[DFT-r2SCAN] LaAu₂Al₃ (space group P6/mmm, #191): calculated band gap including spin-orbit coupling = 0.00 eV
[DFT-HSE06] Cs4Bi2CuCl12 (space group C2/m): calculated band gap including spin-orbit coupling = 1.92 eV